Simulation summary

Formula	Space group	Case	Method	Remark	Distance from the K atom to its nearest neighbour, As (charge +1) [Å]	Displacement of the K atom from the lattice site (charge +1) [Å]
luzonite AlGa3As4	P-43m	K incorporated on the Ga sublattice (K_Ga), ordered alloy	r²SCAN	this charge state isn't settled	2.92	0.86